1. rhombohedral KBiTe2 in R-3m: HSE calculated minimum vertical gap between the valence and conduction bands 1.89 eV
2. monoclinic CaLu2HfO6 in P2_1: HSE calculated minimum vertical gap between the valence and conduction bands 6.56 eV
3. monoclinic Tl3MnBr5 in C2/m: r²SCAN+U+rVV10 calculated minimum vertical gap between the valence and conduction bands 2.42 eV
4. CoGeO3 in Fddd: r²SCAN+U calculated minimum vertical gap between the valence and conduction bands 3.04 eV
5. orthorhombic zirconium dichloride in Pnma: HSE calculated minimum vertical gap between the valence and conduction bands 1.03 eV
6. orthorhombic KAlS2 in P2_12_12_1: HSEsol calculated minimum vertical gap between the valence and conduction bands 4.82 eV, volumetric mass density 2.21 g cm⁻³, signed distance to the hull of all other phases (positive above) 46 meV/atom
7. tetragonal perovskite potassium niobium oxide: r²SCANh calculated minimum vertical gap between the valence and conduction bands 3.71 eV, volumetric mass density 4.64 g cm⁻³, signed distance to the hull of all other phases (positive above) -92 meV/atom [expt.: KNbO3 (Amm2): density = 4.64 g/cm³ (298 K)]
8. tetragonal KAuS2 in P4/mbm: HSEsol calculated minimum vertical gap between the valence and conduction bands 2.44 eV, volumetric mass density 5.14 g cm⁻³, signed distance to the hull of all other phases (positive above) -8 meV/atom
9. orthorhombic Cs2Li2TiS4 in C222: r²SCANh calculated minimum vertical gap between the valence and conduction bands 3.56 eV, volumetric mass density 3.05 g cm⁻³, signed distance to the hull of all other phases (positive above) -24 meV/atom
10. monoclinic Na2PdO3 in C2/m: HSE06+D3 calculated minimum vertical gap between the valence and conduction bands 3.14 eV, volumetric mass density 5.28 g cm⁻³, signed distance to the hull of all other phases (positive above) -136 meV/atom [expt.: Na2PdO3 (hexagonal, α-NaFeO2 type, R-3m): density = 4.92 g/cm³ (X-ray density, X-ray diffraction)]
11. hexagonal NaCdAs in P6_3/mmc: HSE calculated minimum vertical gap between the valence and conduction bands 0.46 eV
12. Sr2NbO3N in I4mm: r²SCANh calculated minimum vertical gap between the valence and conduction bands 2.32 eV, volumetric mass density 5.31 g cm⁻³, signed distance to the hull of all other phases (positive above) 53 meV/atom
13. tetragonal Rb2US4 in I4/mmm: HSE calculated minimum vertical gap between the valence and conduction bands 1.38 eV
14. tetragonal Na3SbS4 in P-421c: r²SCANh calculated minimum vertical gap between the valence and conduction bands 3.15 eV, calculated band gap including spin-orbit coupling 3.15 eV, volumetric mass density 2.85 g cm⁻³, signed distance to the hull of all other phases (positive above) -20 meV/atom
15. Sr2TaO3N in P42/m: r²SCANh calculated minimum vertical gap between the valence and conduction bands 2.02 eV, calculated band gap including spin-orbit coupling 2.01 eV, volumetric mass density 6.76 g cm⁻³, signed distance to the hull of all other phases (positive above) -30 meV/atom
16. tetragonal lead tetrafluoride in I4_1/amd: HSE calculated minimum vertical gap between the valence and conduction bands 3.53 eV
17. triclinic Cu4SiAs3P5 in P1: HSE calculated minimum vertical gap between the valence and conduction bands 1.84 eV, volumetric mass density 4.80 g cm⁻³, signed distance to the hull of all other phases (positive above) 18 meV/atom
18. NaVSi2O6 pyroxene: r²SCAN+rVV10 calculated minimum vertical gap between the valence and conduction bands 1.07 eV
19. Lu2ScO4Br in Cmcm: GGA-PBE calculated minimum vertical gap between the valence and conduction bands 4.55 eV
20. tetragonal RbBr2Cl in P4/mmm: HSE calculated minimum vertical gap between the valence and conduction bands 2.94 eV
21. rhombohedral Be3GaAsTe3 in R3m: HSE calculated minimum vertical gap between the valence and conduction bands 2.03 eV
22. triclinic Fe2OCl4 in P-1: r²SCAN+U+rVV10 calculated minimum vertical gap between the valence and conduction bands 2.70 eV
23. KLiIn in I-42m: HSE calculated minimum vertical gap between the valence and conduction bands 0.44 eV
24. rhombohedral AgScSe2 in R3m: HSE calculated minimum vertical gap between the valence and conduction bands 2.41 eV
25. monoclinic Rb3LuF6 in P2_1/c: HSE calculated minimum vertical gap between the valence and conduction bands 8.20 eV
26. tetragonal CsLi3Cd2Te4 in I-4m2: HSE calculated minimum vertical gap between the valence and conduction bands 2.40 eV
27. trigonal CaBe2P2 in P-3m1: HSEsol calculated minimum vertical gap between the valence and conduction bands 2.13 eV, volumetric mass density 2.54 g cm⁻³, signed distance to the hull of all other phases (positive above) -124 meV/atom
28. Ba2TiPoO6 in R3: HSE calculated minimum vertical gap between the valence and conduction bands 3.06 eV, volumetric mass density 6.90 g cm⁻³, signed distance to the hull of all other phases (positive above) 48 meV/atom
29. rhombohedral CsIrSe2 in R-3m: r²SCAN calculated minimum vertical gap between the valence and conduction bands 1.45 eV
30. RbAuTe in Pmma: HSE calculated minimum vertical gap between the valence and conduction bands 1.53 eV
31. orthorhombic LiAgMgS2 in Pbcn: GGA-PBE calculated minimum vertical gap between the valence and conduction bands 2.28 eV
32. hexagonal yttrium sulfide fluoride in P6_3mc: r²SCAN calculated minimum vertical gap between the valence and conduction bands 3.58 eV